Simulation summary

Task: estimate the SevenNet-0 (machine-learned potential) result for Rb4AuH3 (Fmmm, No. 69) (remark: without LO-TO splitting).
Answer: top zone-centre optical mode 542 cm⁻¹

Task: estimate the rVV10 result for C6H8N2O4S (P21/m, No. 11) (remark: without LO-TO splitting).
Answer: top zone-centre optical mode 3231 cm⁻¹

Q: What does HSE06+D3(BJ) give for C14H22CuN4 (P-1, No. 2) (P = 1 GPa) (remark: doubtful: the cell isn't fully relaxed; without LO-TO splitting)?
A: The top zone-centre optical mode is 3598 cm⁻¹.

Task: estimate the PET-OMat-S (machine-learned potential) result for NbFe6Ge4Si2 (P6/mmm) (remark: without LO-TO splitting).
Answer: top zone-centre optical mode 433 cm⁻¹

Task: estimate the MEAM (force field) result for Cr3Fe (Pm-3n, No. 223) (remark: without LO-TO splitting).
Answer: top zone-centre optical mode 387 cm⁻¹

Task: estimate the MACE-MPA-0 (machine-learned potential) result for Y3CoZn2 (P4/mmm, No. 123) (remark: without LO-TO splitting).
Answer: top zone-centre optical mode 157 cm⁻¹

Task: estimate the MACE-MPA-0 (machine-learned potential) result for SrTiNiAs2 (I-4m2, No. 119) (remark: without LO-TO splitting).
Answer: top zone-centre optical mode 252 cm⁻¹

Task: estimate the PET-OMAD-S+D3(BJ) (machine-learned potential) result for In3GaAl3As7 (R3m, No. 160) (remark: without LO-TO splitting).
Answer: top zone-centre optical mode 372 cm⁻¹

Q: What does GFN1-xTB (tight binding) give for In2Al2BP5 (Cm) (remark: without LO-TO splitting)?
A: The top zone-centre optical mode is 603 cm⁻¹.

Q: What does PBEsol give for C15 PuRu2 (remark: without LO-TO splitting)?
A: The top zone-centre optical mode is 284 cm⁻¹.

Q: What does MACE-MPA-0 (machine-learned potential) give for MoRuAl (P-6m2) (remark: without LO-TO splitting)?
A: The top zone-centre optical mode is 303 cm⁻¹.

Task: estimate the SevenNet-0 (machine-learned potential) result for YSc7N8 (R-3m, No. 166) (remark: without LO-TO splitting).
Answer: top zone-centre optical mode 646 cm⁻¹

Task: estimate the PET-OMAD-S (machine-learned potential) result for Al2MoC2 (P-6m2, No. 187) (remark: without LO-TO splitting).
Answer: top zone-centre optical mode 660 cm⁻¹

Task: estimate the HSE06 result for Sc6SiTe4S (C2/m, No. 12) (remark: without LO-TO splitting).
Answer: top zone-centre optical mode 405 cm⁻¹

Task: estimate the PBEsol result for UTi2 (Fd-3m) (remark: without LO-TO splitting).
Answer: top zone-centre optical mode 300 cm⁻¹

Task: estimate the MACE-MPA-0 (machine-learned potential) result for TaRh3Co3Al (Amm2) (remark: without LO-TO splitting).
Answer: top zone-centre optical mode 300 cm⁻¹